Simulation summary

When monoclinic Ba₂Ag₂Al₃ (space group C2/m) is calculated with r²SCAN, the Ba-5d N(EF) per eV per Ba atom is 0.71, the Ag-4d N(EF) per eV per Ag atom is 0.050 and the Al-3p N(EF) per eV per Al atom is 0.52.

When tetragonal Ru₅InSi₄ (space group P4/mmm) is calculated with r²SCAN, the real part of the dielectric function at 633 nm is 5.7 and the imaginary part of the dielectric function at 633 nm is 14.

When BeSe (space group P4/nmm) is calculated with r2SCAN+rVV10, the average partial charge on beryllium by Bader partitioning is 1.64 e and the average partial charge on selenium by Bader partitioning is -1.64 e.

When AgScCl4 (space group C2/m) is calculated with r2SCAN+rVV10, the closest Sc–Cl contact distance is 2.45 Å and the closest Ag–Cl contact distance is 2.65 Å.